DFT results

According to LDA, the (100) surface of Ta2Pd4Au3 in C2/m (film thickness 8.4 Å) has a vacuum work function of 4.46 eV.

According to PBEsol, a two-dimensional crystal of MnAsSe4 has a vacuum work function of 5.32 eV.

According to LDA, the (100) surface of SrIr2In2 in I4/mmm (film thickness 9.0 Å) has a vacuum work function of 3.95 eV.

At the r2SCAN level, the (100) surface of CaZnAl in Imm2 (4.5 Å film) shows a vacuum work function of 3.39 eV.

At the PBEsol level, the (111) surface of L12 Ni3Sn in Pm-3m (6.4 Å film) shows a vacuum work function of 4.76 eV.

According to LDA, the (100) surface of Ti2VSi2 in P4/mbm (film thickness 6.4 Å) (remark: doubtful) has a vacuum work function of 4.26 eV.

At the r2SCAN level, the (10-10) surface of MgSc2B6 in P6/mmm (film thickness 9.3 Å) shows a vacuum work function of 3.84 eV.

According to vdW-DF3-opt1, the (010) surface of Sc2CuGe2 in C2/m (film thickness 4.0 Å) has a vacuum work function of 4.01 eV.

At the r2SCAN level, the (100) surface of Ba6PdAg5 in Cmmm (film thickness 8.4 Å) shows a vacuum work function of 2.36 eV.

According to r2SCAN, a (11-20)-oriented slab of LaScNi2Si2 (approximately 8 Å thick, indexed in the unit cell of the ordered structure) has a vacuum work function of 3.77 eV.

At the PBEsol level, the (010) surface of NiBi3 in Pnma (film thickness 4.1 Å) (remark: doubtful) shows a vacuum work function of 3.87 eV.

According to PBEsol, the (100) surface of LaZrNbN3 in P2_1/m (film thickness 11.2 Å) has a vacuum work function of 3.03 eV.

At the r2SCAN+SOC level, the (110) surface of TaW2Mo8 in C2/m (film thickness 8.3 Å) shows a vacuum work function of 4.12 eV.

At the HISS level, the (001) surface of rock-salt neptunium monosulfide (film thickness 8.1 Å) (remark: doubtful: this k-mesh is coarse for a metal) shows a vacuum work function of 1.99 eV.

According to r2SCAN, the (100) surface of SnGeSSe in Pmmn (film thickness 6.0 Å) (remark: doubtful) has a vacuum work function of 4.25 eV.

At the PBEsol level, the (010) surface of Ca3Ga4Al2 in C2/m (film thickness 4.4 Å) shows a vacuum work function of 2.88 eV.